{"formula": "(1 1 1) Sc3Cu4Au surface", "sg": "#123", "xc": "r2SCAN", "work function Φ [eV]": 3.67}
{"formula": "Sm3Er2Pt2Pb", "sg": "I-42m", "case": "(102) surface", "xc": "r2SCAN", "work function Φ [eV]": 3.24}
{"formula": "Rh3Al", "sg": "I4/mmm", "case": "(112) surface", "xc": "r2SCAN", "work function Φ [eV]": 4.86}
{"formula": "(1 1 1) ScAg12 surface", "sg": "#204", "xc": "r2SCAN", "work function Φ [eV]": 4.19}
{"formula": "(01-13) silicon carbide surface", "sg": "#164", "xc": "r2SCAN", "work function Φ [eV]": 5.27, "lab value": "SiC (hexagonal (listed as wurtzite), P63mc): work function 4.4 eV"}
{"formula": "(1 0 0) La6Rh5 surface", "sg": "#58", "xc": "r2SCAN", "work function Φ [eV]": 2.19}
{"formula": "KPt3Ga4", "sg": "P4/mmm", "case": "(001) surface", "xc": "r2SCAN", "work function Φ [eV]": 2.11}
{"formula": "(1 1 2) TbIrSi surface", "sg": "#62", "xc": "PBEsol", "work function Φ [eV]": 3.64}
{"formula": "TiRhSi", "sg": "Pnma", "case": "(013) surface", "xc": "r2SCAN", "work function Φ [eV]": 4.37}
{"formula": "Y2AlSi", "sg": "P21/m", "case": "(10-1) surface", "xc": "r2SCAN", "work function Φ [eV]": 2.60}
{"formula": "Ti3Co4Ga", "sg": "R-3m", "case": "(10-10) surface", "xc": "r2SCAN", "work function Φ [eV]": 3.87}
{"formula": "(0001) CsSc2PaS4 surface", "sg": "#166", "xc": "r2SCAN", "work function Φ [eV]": 1.87}
{"formula": "(0001) Cu4S3 surface", "sg": "#166", "xc": "PBEsol", "work function Φ [eV]": 5.19}
{"formula": "CaAcGe3", "sg": "Cmcm", "case": "(010) surface", "xc": "r2SCAN", "work function Φ [eV]": 2.39}
{"formula": "(1 1 6) ScPt2 surface", "sg": "#141", "xc": "r2SCAN", "work function Φ [eV]": 4.44}
{"formula": "Fe2MnSi", "sg": "P42/mmc", "case": "(211) surface", "xc": "r2SCAN", "work function Φ [eV]": 4.11}
{"formula": "Pt5SnSi", "sg": "P4/mmm", "case": "(113) surface", "xc": "r2SCAN", "work function Φ [eV]": 5.04}
{"formula": "(2 1 0) Co4Ge3As surface", "sg": "#31", "xc": "r2SCAN", "work function Φ [eV]": 4.89}
{"formula": "RbW3Te3", "sg": "P63/m", "case": "(11-20) surface", "xc": "r2SCAN+rVV10", "work function Φ [eV]": 3.56}
{"formula": "NiGaSn", "sg": "R-3m", "case": "(01-18) surface, no spin", "xc": "r2SCAN", "work function Φ [eV]": 4.46}
{"formula": "(2 0 1) Hf2Zr4AgHg surface", "sg": "#47", "xc": "r2SCAN+rVV10", "work function Φ [eV]": 3.87}
{"formula": "Ti5Ge4", "sg": "Pnma", "case": "(031) surface", "xc": "r2SCAN", "work function Φ [eV]": 4.20}
{"formula": "Ru2FeSn", "sg": "Fm-3m", "case": "(110) surface", "xc": "r2SCAN", "work function Φ [eV]": 4.47}
{"formula": "(1 0 3) ThCu2Si2 surface", "sg": "#139", "xc": "r2SCAN", "work function Φ [eV]": 3.78}
{"formula": "(0 1 0) ordered W0.5Mo0.5 surface", "sg": "#65", "xc": "r2SCAN", "work function Φ [eV]": 4.70}
{"formula": "(21-31) ThFe5 surface", "sg": "#191", "xc": "r2SCAN", "work function Φ [eV]": 3.70}
{"formula": "(2-1-11) Fe12CN2 surface", "sg": "#149", "xc": "r2SCAN", "work function Φ [eV]": 4.24}
{"formula": "Nb5MoTe4", "sg": "Cmmm", "case": "(010) surface", "xc": "r2SCAN+rVV10", "work function Φ [eV]": 3.95}
{"formula": "(0001) ScNi4As2 surface", "sg": "#166", "case": "treated as non-magnetic", "xc": "r2SCAN", "work function Φ [eV]": 4.37}
{"formula": "(1 1 1) BaPd2Si2 surface", "sg": "#123", "xc": "r2SCAN", "work function Φ [eV]": 3.34}
{"formula": "(3 1 0) bcc tantalum surface", "xc": "r2SCAN", "work function Φ [eV]": 3.84, "lab value": "Ta (body-centered cubic, Im-3m): work function 4.12 eV (thermionic)"}
{"formula": "Co3Ni2BeGe3", "sg": "P63/mmc", "case": "(10-10) surface", "xc": "r2SCAN", "work function Φ [eV]": 4.59}